Calculations on orthorhombic IrF₆ with r2SCAN+rVV10 yield an electron density of states mass of 24 m_e, an effective density of conduction states at 300 K of 3e+21 per cm³, a distance to the next conduction band of its spin of 0.00 eV, a hole mass of 29 m_e, a hole density of states mass of 16 m_e and an effective density of valence states at 300 K of 1.7e+21 per cm³.
Calculations on KPuO₂(NO₃)₃ (space group C2/c) with r2SCAN yield an electron density of states mass of 23 m_e, an effective density of conduction states at 300 K of 2.8e+21 per cm³, a distance to the next conduction band of its spin of 0.00 eV, a distance to the conduction bottom of the other spin of 0.41 eV, a hole density of states mass of 21 m_e and an effective density of valence states at 300 K of 2.3e+21 per cm³.
Calculations on Cs₃NpF₆ (space group C2/m) with r2SCAN yield an electron density of states mass of 0.32 m_e, an effective density of conduction states at 300 K of 4.6e+18 per cm³, a distance to the next conduction band of its spin of 0.65 eV, a distance to the conduction bottom of the other spin of 0.09 eV, a hole density of states mass of 22 m_e and an effective density of valence states at 300 K of 2.5e+21 per cm³.
With r2SCAN, we obtain for Rb₃EuSb₂O₆ (space group P3̄m1) an electron density of states mass of 5.4 m_e, an effective density of conduction states at 300 K of 3.1e+20 per cm³, a distance to the next conduction band of its spin of 2.68 eV, a distance to the conduction bottom of the other spin of 2.72 eV, a hole mass of 4.3 m_e and a hole density of states mass of 7.0 m_e.
Calculations on RbCu2PuBr6 (space group R-3) with r2SCAN+rVV10 yield an electron density of states mass of 15 m_e, an effective density of conduction states at 300 K of 1.4e+21 per cm³, a distance to the next conduction band of its spin of 0.02 eV, a hole density of states mass of 16 m_e, an effective density of valence states at 300 K of 1.6e+21 per cm³ and a distance to the next valence band of its spin of 0.06 eV.
With r2SCAN, we obtain for CaTaAsO₆ (space group P3̄1c) an electron density of states mass of 1.1 m_e, an effective density of conduction states at 300 K of 2.8e+19 per cm³, a distance to the next conduction band of 0.03 eV, a hole mass of 6.1 m_e, a hole density of states mass of 13 m_e and an effective density of valence states at 300 K of 1.2e+21 per cm³.
Calculations on Fr2RbPbF6 (space group Fm-3m) with r2SCAN yield an electron density of states mass of 4.6 m_e, an effective density of conduction states at 300 K of 2.5e+20 per cm³, a distance to the next conduction band of its spin of 4.08 eV, a hole mass of 24 m_e, a hole density of states mass of 17 m_e and an effective density of valence states at 300 K of 1.7e+21 per cm³.
With r2SCAN, we obtain for Ca₄GeN₄ (space group P1̄) an electron density of states mass of 0.37 m_e, an effective density of conduction states at 300 K of 5.6e+18 per cm³, a distance to the next conduction band of 1.04 eV, a hole mass of 2.7 m_e, a hole density of states mass of 4.5 m_e and an effective density of valence states at 300 K of 2.4e+20 per cm³.
With r2SCAN, we obtain for La2Te4SO14 (space group P-1) an electron density of states mass of 2.0 m_e, an effective density of conduction states at 300 K of 7.2e+19 per cm³, a distance to the next conduction band of 0.14 eV, a hole mass of 4.0 m_e, a hole density of states mass of 6.4 m_e and an effective density of valence states at 300 K of 4.1e+20 per cm³.
Calculations on C₄H₃Cl₂NS (space group P2₁/c) with r2SCAN+rVV10 yield an electron density of states mass of 3.1 m_e, an effective density of conduction states at 300 K of 1.4e+20 per cm³, a distance to the next conduction band of 0.00 eV, a hole mass of 3.6 m_e, a hole density of states mass of 4.4 m_e and an effective density of valence states at 300 K of 2.3e+20 per cm³.
Calculations on HgNpSnBr₆ (space group P312) with r2SCAN+rVV10 yield an electron density of states mass of 13 m_e, an effective density of conduction states at 300 K of 1.1e+21 per cm³, a distance to the next conduction band of its spin of 0.00 eV, a distance to the conduction bottom of the other spin of 0.68 eV, a hole mass of 1.2 m_e and a hole density of states mass of 0.72 m_e.
With r2SCAN+U+rVV10, we obtain for FeF₂·2H₂O (space group C2/m) an electron density of states mass of 0.64 m_e, an effective density of conduction states at 300 K of 1.3e+19 per cm³, a distance to the next conduction band of its spin of 0.23 eV, a hole mass of 20 m_e, a hole density of states mass of 18 m_e and an effective density of valence states at 300 K of 2e+21 per cm³.
With r2SCAN+U+rVV10, we obtain for NiS₂O₆F₂ (space group P3̄) an electron density of states mass of 28 m_e, an effective density of conduction states at 300 K of 3.7e+21 per cm³, a distance to the next conduction band of its spin of 0.00 eV, a distance to the conduction bottom of the other spin of 1.58 eV, a hole mass of 3.0 m_e and a hole density of states mass of 8.1 m_e.
Calculations on Cs₂Ag₂PbF₆ (space group C2/m) with r2SCAN yield an electron density of states mass of 1.9 m_e, an effective density of conduction states at 300 K of 6.5e+19 per cm³, a distance to the next conduction band of 1.42 eV, a hole mass of 3.3 m_e, a hole density of states mass of 7.3 m_e and an effective density of valence states at 300 K of 4.9e+20 per cm³.
With r2SCAN, we obtain for 14H-SiC (space group P3m1) an electron density of states mass of 1.2 m_e, an effective density of conduction states at 300 K of 3.1e+19 per cm³, a distance to the next conduction band of 0.09 eV, a hole mass of 1.5 m_e, a hole density of states mass of 2.3 m_e and an effective density of valence states at 300 K of 9e+19 per cm³. As measured, SiC (alpha, wurtzite, P63mc) has a hole mass of 1 m_e (300 K).
With r2SCAN+U, we obtain for NiAu₂InO₆ (space group C2/c) an electron density of states mass of 6.5 m_e, an effective density of conduction states at 300 K of 4.2e+20 per cm³, a distance to the next conduction band of its spin of 0.00 eV, a hole mass of 2.2 m_e, a hole density of states mass of 6.1 m_e and an effective density of valence states at 300 K of 3.8e+20 per cm³.